Simulation summary

VHfB4 in No. 51, 2 + 2 superlattice; DFT (LDA); density of states within about 0.4 eV of the Fermi level 0.351 states/eV per atom
TlKGeCl6 in No. 216; r²SCANh; computed band gap 3.1 eV